- MgScZrIr (F-43m): r2SCAN meta-GGA lattice constant a 6.700 Å